Simulation summary

formula	system	theory	remark	result
reaction RhF6* + H* → RhF5* + HF* on Si-terminated MnP-type RhSi(011) (axes b < a < c) precovered with 12.6 H per nm²	1.58 nm² of surface per periodic cell	RPBE//rev-vdW-DF2	it may split as it lands; the layer rearranges into a higher form than its reference, and a lower one may exist; only an estimate, as no saddle converged	activation barrier from the separately adsorbed reactants 1.41 eV
reaction Ru(PhEt)* + O* → Ru* + cyclo[C(CH2CH3)CH(O)CHCHCHCH]* on Ru(10-11)	PhEt: ethylbenzene	optB88-vdW//rev-vdW-DF2	the same calculation in rev-vdW-DF2 missed its lab check; the saddle is only one stage's, and another may be higher; DFT didn't follow the whole path	activation barrier from the separately adsorbed reactants 2.48 eV
Langmuir–Hinshelwood step BH$_{3}$* + I* → BH$_{2}$* + HI* on the (110) surface of Mo precovered with 6.2 I per nm²	1.12 nm² of surface per periodic cell	rev-vdW-DF2	this method missed its lab check on clean surfaces' barriers; the barrier may be too high, as the path starts above the reactants' lowest state	activation barrier from the separately adsorbed reactants 2.12 eV; reverse activation barrier from the separately adsorbed products 0.36 eV
the reaction MoO2Cl2* + Si* → MoO2Cl* + SiCl* on Si-terminated Mo3Si(110) precovered with 11.8 O per nm²	1.35 nm² cell	RPBE//rev-vdW-DF2	the surface itself rearranges; the layer rearranges into a higher form than its reference, and a lower one may exist; it may split as it lands; the layer has a lower arrangement that the search missed; the barrier may be too high, as the path starts above the reactants' lowest state	activation barrier from the separately adsorbed reactants 4.15 eV
step in which adsorbed NH$_{3}$ and adsorbed Br react to give adsorbed NH$_{2}$ and adsorbed HBr on W(110)	-	optB88-vdW//rev-vdW-DF2	the same calculation in rev-vdW-DF2 missed its lab check; a lower path, on which other bonds change too, may exist	activation barrier from the separately adsorbed reactants 1.87 eV
surface reaction Al(CH$_{3}$)$_{3}$* + ZrI$_{4}$* → Al(CH$_{3}$)$_{3}$I* + ZrI$_{3}$* on an Al-terminated (110) slab of D0_23 ZrAl$_{3}$	-	rev-vdW-DF2	this method missed its lab check; close to its periodic image, so may depend on the cell's size; the path's real top is probably higher; only an estimate, as no saddle converged	activation barrier from the separately adsorbed reactants 1.68 eV
the reaction MoBr4* + SiCl3* → MoBr3* + SiBrCl3* on Si-terminated Mo5Si3(110)	-	optB88-vdW//rev-vdW-DF2	the same calculation in rev-vdW-DF2 missed its lab check; the path's real top is probably higher; only an estimate, as no saddle converged	activation barrier from the separately adsorbed reactants 0.84 eV
the reaction TiCl4* + SiH3* → TiCl3* + SiH3Cl* on Si/Ti-terminated Ti5Si3(0001)	-	r²SCAN+rVV10//rev-vdW-DF2	the same calculation in rev-vdW-DF2 missed its lab check; run without spin, with rev-vdW-DF2's change with spin added; the program warned about an electronic state; a much lower path may exist; only an estimate, as no saddle converged; further bonds break past the saddle	activation barrier from the separately adsorbed reactants 3.31 eV
elementary reaction MoO$_{2}$Br$_{2}$(ads) + SiI$_{3}$(ads) → MoO$_{2}$Br(ads) + SiBrI$_{3}$(ads) on Si-terminated hex-MoSi$_{2}$(10$\bar{1}$1)	-	optB88-vdW//rev-vdW-DF2	the same calculation in rev-vdW-DF2 missed its lab check; the surface itself rearranges; an adsorbate has partly split; close to its periodic image, so may depend on the cell's size; further bonds break past the saddle	activation barrier from the separately adsorbed reactants 1.08 eV
the reaction Ir(CH2CHCHCH2)(Cp)* + H* → Ir(CH2CHCHCH2)* + CpH* on Ir(211) precovered with 5.5 H per nm²	1.82 nm² cell	r²SCAN+rVV10//rev-vdW-DF2	the same calculation in rev-vdW-DF2 missed its lab check on clean surfaces' barriers; the barrier may be far too high, as the path may not begin at the reactant's lowest pose; the barrier may be too low, as DFT didn't follow the whole path; a lower path may have been missed; DFT didn't follow the whole path; the saddle is mainly another motion than the bond's breaking	activation barrier from the separately adsorbed reactants 2.50 eV
surface reaction SiN(CH$_{3}$)$_{2}$* + H* → HN(CH$_{3}$)$_{2}$* + Si* on the Co/Si-terminated CoSi$_{2}$(110) surface	-	rev-vdW-DF2	this method missed its lab check; the saddle is only one stage's, and another may be higher; DFT didn't follow the whole path	activation barrier from the separately adsorbed reactants 1.19 eV
the reaction Si3H8* + Cl* → SiH3SiH2SiH2* + HCl* on Si/Ti-terminated C54-TiSi2(131) (axes a < b < c)	-	r²SCAN+rVV10//rev-vdW-DF2	the same calculation in rev-vdW-DF2 missed its lab check; close to its periodic image, so may depend on the cell's size; a reactant or product has no intact minimum	activation barrier from the separately adsorbed reactants 2.26 eV